We ran RPBE on a neutral missing Ti atom (site 1 of 2) in Ti4ZnSiC2 (P-6m2, #187) (32-atom cell) and found that its density of states N(E) averaged over approximately E_F ± 0.4 eV is 0.564 states/eV per atom.
We ran DFT (PBEsol) on Ta-site Pb (site 1 of 2) in Hf2Ta3NbC6 (P2/m, #10) (1 in 6) and found that its density of states N(E) averaged over approximately E_F ± 0.4 eV is 0.273 states/eV per atom.
When an isolated sheet of TaNbW2S8 is calculated with DFT (PBEsol), the density of states N(E) averaged over approximately E_F ± 0.4 eV is 0.422 states/eV per atom.
When Ru (Fm-3m) is calculated with r2SCAN meta-GGA, the density of states N(E) averaged over approximately E_F ± 0.4 eV is 1.007 states/eV per atom.